DFT results

[r2SCAN meta-GGA] TaAs (I41md), suspended 1.62 nm diameter [110]-oriented nanowire, 58 atoms per repeat, as Ta29As29: bond deficit of the ideal cut normalised to the bulk bond count (r_cut = 3.13 Å) = 14 %, undercoordinated atom fraction (as cut, before relaxation) = 45 %
[r2SCAN meta-GGA] TaSi2 (P6222), suspended 0.65 nm diameter [0001]-oriented nanowire, 15 atoms per repeat, as Ta5Si10: bond deficit of the ideal cut normalised to the bulk bond count (r_cut = 3.13 Å) = 41 %, undercoordinated atom fraction (as cut, before relaxation) = 93 %